Simulation summary

crystal & space group & functional & worst-axis ρ$_{0λ}$ [×10⁻¹⁶ Ω m²] \\
\hline
Fe5RuAl6 & P2/m & r²SCAN & 30.0 \\